DFT results

Nb6Mo5Pt (Immm), (001) surface, 13.5 Å film by DFT (r2SCAN) -> work function 4.59 eV
(100)-oriented CuGaAl surface (P4/nmm, No. 129), 16.3 Å thick film by DFT (LDA) -> work function 4.73 eV